DFT results

Q: What does DFT (PBE) give for TiW in Cmmm, #65?
A: The electronic DOS in a window of about ±0.2 eV centered on the Fermi energy is 1.411 states/eV per atom, the average Fermi velocity is 3.984 10⁵ m/s and the total energy with respect to the P4/mmm structure is -158.0 meV per atom.

Q: What does DFT (LDA) give for MgAu₄Sn in F4̄3m, #216?
A: The electronic DOS in a window of about ±0.2 eV centered on the Fermi energy is 0.392 states/eV per atom.

Q: What does DFT (PBEsol) give for Hg₂P₃ in C2/m, #12?
A: The electronic DOS in a window of about ±0.2 eV centered on the Fermi energy is 0.169 states/eV per atom.

Task: estimate the DFT (r2SCAN) result for Ti₄AlSiC₂ in Pm, #6.
Answer: electronic DOS in a window of about ±0.2 eV centered on the Fermi energy 0.397 states/eV per atom